{"compound": "monoclinic ScIrTiSi2", "space_group": "C2/m", "method": "DFT (LDA)", "near-Fermi-level density of states (DOS, window half-width ≈ 0.2 eV) [states/eV per atom]": 0.502}